Computed values

Crystal  Symmetry  Functional  Result
body-centered cubic Nb  -  r2SCAN  interband ε2 (0.5 eV) 4.0; interband ε2 (0.75 eV) 4.2; interband ε2 (1 eV) 6.9; interband ε2 (1.25 eV) 11; interband ε2 (1.5 eV) 14; interband ε2 (2 eV) 18
monoclinic CuCoSe$_4$  #14  r2SCAN  formation energy -0.23 eV per atom
tetragonal La$_5$ZnTe$_4$  #87  r2SCAN+rVV10  computed band gap 0.00 eV
triclinic C$_{16}$H$_{11}$NO$_2$  #2  r2SCAN+rVV10  electrons per atom (filled shells, C 2p) 2.7; band centre from the valence band top (filled shells, C 2p) -4.92 eV; electrons per atom (filled shells, H 1s) 0.7; band centre from the valence band top (filled shells, H 1s) -6.03 eV; electrons per atom (filled shells, O 2p) 4.6; band centre from the valence band top (filled shells, O 2p) -3.83 eV